- OsBe4Si (P-6m2): r2SCAN net moment 0.00 μB/atom